Calculated properties

At the r²SCAN level, ordered Sc0.6Al0.2In0.2N [Imm2, no. 44] (remark: doubtful: it includes the strain energy of another functional's geometry) shows an energy of mixing from Sc3In2N5 and Sc3Al2N5 in the Immm structure of 11.21 meV/atom.